Computed values

Within r2SCAN, Sb on La's site in hexagonal La2O3 (P-3m1) (charge 0) (remark: such values missed their lab check, which had only other elements) is found to have an initial-state La 3d core-level shift (CLS) in binding energy vs. pristine bulk, mean over 3 atoms 3.7 Å from the defect centre of 0.03 eV, an average initial-state La 3d core-level shift (CLS, binding-energy scale) from pristine bulk for 2 atoms in the shell 3.9 Å from the defect center, lower in value of the shell's 2 environments of 0.04 eV and a La 3d BE(defective) − BE(pristine), initial state only, 2-atom mean for the higher-valued of 2 kinds of site at 3.9 Å from the defect centre of 0.17 eV.